According to CCSD(T)//ωB97X-D3(BJ), gas-phase WO2F fragmenting into WOF and atomic oxygen (remark: not checked against measurements; some of this molecule's thresholds have a large triples correction) has a bond dissociation energy at 0 K of 7.13 eV. At the PBE0-D3(BJ)//ωB97X-D3(BJ) level, bond scission in a free Mo(CO)4(PH3) molecule to form Mo(CO)4 and PH3 (remark: not checked against measurements) shows a bond dissociation energy at 0 K of 1.40 eV. According to r²SCAN-D4//ωB97X-D3(BJ), the gas-phase dissociation GeMe3 → GeMe2 + CH3 (remark: not checked against measurements; a structure keeps a stray imaginary mode) has a bond dissociation energy at 0 K of 2.06 eV. At the B2GP-PLYP-D3(BJ)//ωB97X-D3(BJ) level, the gas-phase dissociation AlCl2(NMe2) → AlCl(NMe2) + Cl (remark: not checked against measurements) shows a bond dissociation energy at 0 K of 5.05 eV. At the CCSD(T)//ωB97X-D3(BJ) level, gas-phase ReO2(OH) fragmenting into ReO(OH) and atomic oxygen (remark: not checked against measurements; some of this molecule's thresholds have a large triples correction) shows a bond dissociation energy at 0 K of 6.99 eV. According to ωB97M-V//ωB97X-D3(BJ), the gas-phase diatomic BrCl dissociating to Br + Cl (remark: not checked against measurements) has a bond dissociation energy at 0 K of 2.16 eV. According to PBE0-D3(BJ)//ωB97X-D3(BJ), bond scission in a free Se(NH2)2 molecule to form Se(NH2) and NH2 (remark: not checked against measurements) has a bond dissociation energy at 0 K of 2.26 eV. According to r²SCAN-D4//ωB97X-D3(BJ), the gas-phase dissociation ScCl2(SMe) → ScCl2 + SMe (remark: not checked against measurements) has a bond dissociation energy at 0 K of 3.76 eV. At the r²SCAN-D4//ωB97X-D3(BJ) level, the gas-phase dissociation Mo(CO)3(CNMe) → Mo(CO)2(CNMe) + CO (CNMe: methyl isocyanide) (remark: not checked against measurements) shows a bond dissociation energy at 0 K of 2.01 eV. At the ωB97M-V//ωB97X-D3(BJ) level, the gas-phase dissociation AlMe(CF3) → Al(CF3) + CH3 (remark: not checked against measurements) shows a bond dissociation energy at 0 K of 1.71 eV. According to r²SCAN-D4//ωB97X-D3(BJ), the gas-phase dissociation SnCl2(thf) → SnCl2 + THF (thf: tetrahydrofuran) (remark: not checked against measurements) has a bond dissociation energy at 0 K of 0.88 eV. At the r²SCAN-D4//ωB97X-D3(BJ) level, the gas-phase dissociation TiEtCl3 → TiCl3 + C2H5 (remark: not checked against measurements) shows a bond dissociation energy at 0 K of 2.16 eV. According to r²SCAN-D4//ωB97X-D3(BJ), the gas-phase dissociation NbEtF4 → NbEtF3 + F (remark: not checked against measurements) has a bond dissociation energy at 0 K of 5.57 eV. At the ωB97M-V//ωB97X-D3(BJ) level, the gas-phase dissociation Al(CF3)3 → Al(CF3)2 + CF3 (remark: not checked against measurements) shows a bond dissociation energy at 0 K of 3.30 eV. At the CCSD(T)//ωB97X-D3(BJ) level, the gas-phase dissociation TeH(OEt) → Te(OEt) + H (remark: not checked against measurements) shows a bond dissociation energy at 0 K of 2.64 eV. At the B2GP-PLYP-D3(BJ)//ωB97X-D3(BJ) level, the gas-phase dissociation WF3Cl2 → WF2Cl2 + F (remark: not checked against measurements) shows a bond dissociation energy at 0 K of 4.84 eV.